DFT results

* AlSc in Pm-3m: RPBE on rescaled r²SCAN geometries (remark: not checked against measurements) bulk ballistic conductance per unit area along [111] at room temperature 0.382 ×10¹⁵ S/m²
* PdSi (palladium monosilicide) in Pnma: DFT-r2SCAN (remark: not checked against measurements) bulk ballistic conductance per unit area along [100] at room temperature 0.605 ×10¹⁵ S/m²